{"compound": "Ge2 Si2 Ti1 V1", "space_group": "F222", "method": "r²SCAN", "atomic volume [Å^3/atom]": 14.1}
{"compound": "Ga1 Ni2 Pt1", "space_group": "P4/mmm", "method": "HSE", "atomic volume [Å^3/atom]": 13.0}